Simulation summary

- S on O's site near the interface of amorphous Al2O3 on monolayer MoS2, 1.0 Å into the amorphous Al2O3 from interface 1, at a site bonded to 3 Al: HISS (remark: one site in one model; shallow levels aren't counted; includes a wider rearrangement of the stack) stable charge with the Fermi level at the VBM of monolayer MoS2 2 e, stable charge with the Fermi level at the CBM of monolayer MoS2 0.00 e